At the DFT (r2SCAN) level, C6Mo2Sb2Ti7 in C2/m shows a formation energy per atom of -0.72 eV per atom.

According to DFT (r2SCAN), the (211) face of AuFe5Pt4 in P4/m has a work function Φ of 4.68 eV.

At the DFT (r2SCAN) level, Au31NiP28PbSb4Tl15 in Pm shows a formation energy per atom of -0.17 eV per atom.

At the DFT (r2SCAN) level, Ga2(SeO4)3 in R-3 shows a volume per atom of 13.6 Å³ per atom.

According to DFT (r2SCAN), Cu2MgSiSe2S2 in C2 has an incompressibility of 74 GPa.

According to DFT (r2SCAN), In9La11Rh4 in Cmmm (remark: another defect is cheaper) has a lowest antisite pair formation energy of 1.47 eV.

According to r2SCAN+rVV10, C6La in P63/mmc has a modulus of elasticity in shear of 120 GPa and a modulus of elasticity of 298 GPa.

At the HSE06+D3 level, CdInPS in R3m shows a calculated VBM–CBM gap of 1.68 eV.

At the DFT (r2SCAN) level, O18Sr11Ta3 in P321 shows a formation energy per atom of -3.12 eV per atom.

At the r2SCAN+rVV10 level, CdIn2S6Zr in I41/amd shows a density of 4.38 g/cc, an energy relative to the most stable decomposition products of 58 meV atom⁻¹ and an E_coh per atom of 4.16 eV per atom.

According to DFT (r2SCAN), a H_i center in TiP-type PZr has a binding energy of a single interstitial H atom of -0.96 eV, a V(host + one H atom) − V(host) of 1.7 Å³ and a H-induced change in net cell magnetic moment (one atom added) of 0.00 μB.

According to DFT (r2SCAN), the (101) face of LaNaO15Sr3Ti5 in I-42m has a specific surface energy of 1.33 J/m^2.

According to hybrid DFT (HSE06), In2O5Si in P-1 has a magnetic moment of 0.00 μ_B/atom.

At the r2SCAN+U level, WMoO6 in P21 shows a density of 5.90 g/cc.

According to DFT (r2SCAN), In2O6TiZn in R3 has an incompressibility of 184 GPa.

At the DFT (r2SCAN) level, the (100) face of BaGe2Sr3 in P21/m shows a r2SCAN molecular adsorption energy of NH3 of -0.67 eV.